{"compound": "ordered BeSe0.5S0.5", "space_group": "I-42d", "method": "DFT-HSE06", "mean atomic volume [Å³/atom]": 15.6}
{"compound": "GaCuPd2", "space_group": "I4/mmm", "method": "DFT-PBEsol", "mean atomic volume [Å³/atom]": 13.5}
{"compound": "Re12Tl3Rb6Cs3Te29Se", "space_group": "R3", "method": "r2SCAN+rVV10", "mean atomic volume [Å³/atom]": 36.0}
{"compound": "V4TiC", "space_group": "I4/mmm", "method": "DFT-PBEsol", "mean atomic volume [Å³/atom]": 12.1}
{"compound": "Hg4MoO5", "space_group": "P2/c", "method": "r2SCAN+rVV10", "mean atomic volume [Å³/atom]": 17.8}
{"compound": "VNi13O16", "space_group": "P4/mmm", "method": "r2SCAN+U", "mean atomic volume [Å³/atom]": 9.7}
{"compound": "PtGeS", "space_group": "Pca21", "method": "r2SCAN+rVV10", "mean atomic volume [Å³/atom]": 16.9}
{"compound": "Be4Sr2BaSi4B4O21", "space_group": "Pmn2_1", "method": "DFT-r2SCAN", "mean atomic volume [Å³/atom]": 10.2}